{"formula": "GaYLuSbO₇", "sg": "Imma, No. 74", "xc": "G0W0 with spin-orbit coupling", "theoretical band gap [eV]": 5.01}
{"formula": "Nb₃Al₅Ga₆MgO₂₄", "sg": "Cm, No. 8", "xc": "r2SCANh", "theoretical band gap [eV]": 2.05}
{"formula": "TlSbTe2", "sg": "P21/c", "xc": "DFT-HSE06", "theoretical band gap [eV]": 0.54}
{"formula": "TaHfYO₆", "sg": "P312, No. 149", "xc": "r2SCANh", "theoretical band gap [eV]": 5.60}
{"formula": "NbInI₃", "sg": "P1̄, No. 2", "xc": "DFT-HSE06", "theoretical band gap [eV]": 0.75}
{"formula": "Ge7Te8", "sg": "P-3m1", "xc": "DFT-r2SCAN", "theoretical band gap [eV]": 0.00}
{"formula": "Ba₃Ti₃O₁₂B₂", "sg": "P31m, No. 157", "xc": "r2SCANh", "theoretical band gap [eV]": 3.94}
{"formula": "MgGe₂B₁₂", "sg": "Pnma, No. 62", "xc": "r2SCAN+rVV10", "theoretical band gap [eV]": 2.31}
{"formula": "Ta₂MgN₄", "sg": "Cmcm, No. 63", "xc": "DFT-HSE06", "theoretical band gap [eV]": 1.33}
{"formula": "LiGaAl2GeAs4", "sg": "R3m", "xc": "DFT-HSE06", "theoretical band gap [eV]": 1.23}
{"formula": "V₂CaO₄", "sg": "P1̄, No. 2", "xc": "r2SCAN+U", "theoretical band gap [eV]": 1.22, "measured": "V2CaO4 (calcium ferrite type, Pnma): optical gap 0.07 eV (polycrystal, onset of interband conductivity, optical conductivity)"}
{"formula": "MoKSbO₅", "sg": "P2₁/c, No. 14", "xc": "DFT-HSE06", "theoretical band gap [eV]": 4.36}
{"formula": "WN2", "sg": "P-6m2", "xc": "an optimally tuned hybrid with spin-orbit coupling", "theoretical band gap [eV]": 1.14}
{"formula": "Ge₃TeSe₂", "sg": "P3m1, No. 156", "xc": "DFT-HSE06", "theoretical band gap [eV]": 0.69}
{"formula": "Ag2GaBO4", "sg": "I-4", "xc": "DFT-HSE06", "theoretical band gap [eV]": 2.07}
{"formula": "Al₃AgTl₂Si₃O₁₂", "sg": "P6₃, No. 173", "xc": "DFT-r2SCAN", "theoretical band gap [eV]": 3.74}
{"formula": "magnesium indium oxide", "sg": "R3m, No. 160", "xc": "DFT-HSE06", "theoretical band gap [eV]": 2.54}
{"formula": "spinel zinc thioaluminate", "xc": "DFT-HSE06", "theoretical band gap [eV]": 3.44, "measured": "band gap 3.42 eV (spinel)"}
{"formula": "PbGeTeSe", "sg": "Cm, No. 8", "xc": "DFT-HSE06", "theoretical band gap [eV]": 0.76}
{"formula": "NiGeS", "sg": "Pmn21", "xc": "DFT-HSE06", "theoretical band gap [eV]": 0.00}
{"formula": "AgLuS₂", "sg": "I4₁md, No. 109", "xc": "DFT-HSE06", "theoretical band gap [eV]": 1.91}
{"formula": "scandium arsenate", "sg": "Cmcm, No. 63", "xc": "DFT-HSE06", "theoretical band gap [eV]": 5.01}
{"formula": "Al₆O₁₉P₄", "sg": "C2, No. 5", "xc": "PBE0", "theoretical band gap [eV]": 7.59}
{"formula": "Mo₂SiSe₂S₄", "sg": "P3̄m1, No. 164", "xc": "G0W0 with spin-orbit coupling", "theoretical band gap [eV]": 1.46}
{"formula": "ordered Hf₀.₂₅Zr₀.₇₅N", "sg": "Pm3̄m, No. 221", "xc": "DFT-r2SCAN", "theoretical band gap [eV]": 0.00}
{"formula": "Ge3AsP", "sg": "C2/m", "xc": "DFT-HSE06", "theoretical band gap [eV]": 0.49}
{"formula": "Cs2HgGeSe4", "sg": "C2/c", "xc": "DFT-HSE06", "theoretical band gap [eV]": 1.80}
{"formula": "LaO₃", "sg": "C2/m, No. 12", "xc": "DFT-HSE06", "theoretical band gap [eV]": 1.47}
{"formula": "CoBe₃S₄", "sg": "I4̄2m, No. 121", "xc": "DFT-HSE06", "theoretical band gap [eV]": 3.05}
{"formula": "GaZnAs₃", "sg": "Pnn2, No. 34", "xc": "DFT-HSE06", "theoretical band gap [eV]": 1.50}
{"formula": "InBiSe", "sg": "Pnma, No. 62", "xc": "DFT-HSE06", "theoretical band gap [eV]": 1.02}
{"formula": "Mg₂Bi₄NaO₄F₉", "sg": "C2/c, No. 15", "xc": "DFT-HSE06", "theoretical band gap [eV]": 4.49}